DFT results

Calculations on Cu₅Zn₄Al in P4/mmm, No. 123 with r2SCAN yield a lightness (L*) of 76, an a* of 8, a CIELAB b* of -5 and a CIE 1976 a,b chroma of 9.

Calculations on Pd₄Se in P4̄2₁c, No. 114 with r2SCAN yield a lightness (L*) of 75, an a* of 4, a CIELAB b* of 3 and a CIE 1976 a,b chroma of 4.

Calculations on YbCuPb in P6₃/mmc, No. 194 with r2SCAN yield a lightness (L*) of 78, an a* of -1, a CIELAB b* of 4 and a CIE 1976 a,b chroma of 5.

Calculations on Cu₂Au₈In in C2/m, No. 12 with r2SCAN yield a lightness (L*) of 84, an a* of 7, a CIELAB b* of 12 and a CIE 1976 a,b chroma of 14.

Calculations on Hf₂Zr₃Ni₂ in C2/m, No. 12 with r2SCAN yield a lightness (L*) of 80, an a* of -1, a CIELAB b* of 1 and a CIE 1976 a,b chroma of 2.

Calculations on La₃CoGe in P2₁/m, No. 11 with r2SCAN yield a lightness (L*) of 78, an a* of -2, a CIELAB b* of 0.00 and a CIE 1976 a,b chroma of 2.

Calculations on Zr₉Mo₄B in P6₃/mmc, No. 194 with r2SCAN yield a lightness (L*) of 81, an a* of 0.00, a CIELAB b* of 0.00 and a CIE 1976 a,b chroma of 1.

Calculations on Hf5TaRh4 in P4/mmm with r2SCAN yield a lightness (L*) of 76, an a* of 6, a CIELAB b* of 12 and a CIE 1976 a,b chroma of 13.